Formula & Symmetry & Functional & Remark & Result \\
\hline
CuPd$_{2}$F$_{11}$ & Ibam & HSE & - & computed energy gap for one spin direction 3.74 eV \\
YbHg & Pm-3m & r²SCAN & - & C$_{11}$ 76.5 GPa; C$_{12}$ 42.0 GPa; C$_{44}$ 35.6 GPa \\
Cs$_{3}$BiSb$_{2}$O$_{6}$ & P-3m1 & r²SCAN & - & antimony 5s occupation number per atom 1.3; band center ε_5s − E$_{VBM}$ of occupied Sb states -6.91 eV; antimony 5p occupation number per atom 1.8; band center ε_5p − E$_{VBM}$ of occupied Sb states -3.62 eV; oxygen 2p occupation number per atom 5.1; band center ε_2p − E$_{VBM}$ of occupied O states -2.69 eV \\
Cu$_{2}$CrS$_{4}$ & P-42m & r²SCAN+rVV10 & - & formation energy -0.43 eV/atom \\
LaNi2Ge & Pmma & r²SCAN & - & formation energy -0.57 eV/atom \\
GdBi$_{2}$AuO$_{6}$ & P2/m & HSE & - & computed E$_{gap}$ 2.16 eV \\
La2MgPd3Zn4 & P-4m2 & r²SCAN & metallic, and in good metals electrons carry most of the heat & bulk-to-shear modulus ratio 3.55; longitudinal wave velocity 3.95 km/s; shear-wave speed c$_{s}$ 1.79 km/s; Debye-averaged speed of sound 2.02 km/s; T$_{Debye}$ 222 K; κ$_{min}$ 0.57 W/(m K) \\
Co(H$_{3}$PO$_{4}$)$_{2}$(H$_{2}$PO$_{4}$)$_{2}$ & P-1 & r²SCAN+U+rVV10 & - & effective mass of holes at an angle of 16° to [110] 25 m₀; hole effective mass at 19° from the a axis 37 m₀ \\
HfV$_{2}$O$_{6}$ & Cm & r²SCAN+U & - & computed hydrostatic deformation potential of the lowest direct gap (dE/d ln V) 0.13 eV; d ln μ/d ln V of the magnetic moment μ 0.34; bulk modulus of elasticity 168 GPa \\
K$_{2}$TlCeSe$_{4}$ & P2/m & r²SCAN+rVV10 & - & free-carrier plasma frequency 1.39 eV; r.m.s. Fermi speed 1.43 ×10⁵ m/s; ρ$_{0}$ × λ 73.5 ×10⁻¹⁶ Ω m²; smallest intraband plasma frequency 0.57 eV; plasma frequency along the direction where it is highest 1.76 eV; ρλ along the most favorable axis 50.0 ×10⁻¹⁶ Ω m² \\
Ba$_{9}$Ca$_{3}$La$_{4}$Fe$_{8}$O$_{30}$ & P1 & r²SCAN+U & - & bulk-to-shear modulus ratio 2.00; longitudinal wave velocity 5.39 km/s; shear-wave speed c$_{s}$ 2.95 km/s; Debye-averaged speed of sound 3.29 km/s; T$_{Debye}$ 395 K; κ$_{min}$ 1.0 W/(m K) \\
CaRu$_{4}$P$_{3}$ & P4/mmm & r²SCAN & - & 3d-projected local density of states at the Fermi level per eV per calcium atom 0.22; 4d-projected local density of states at the Fermi level per eV per ruthenium atom 1.02; 3p-projected local density of states at the Fermi level per eV per phosphorus atom 0.14 \\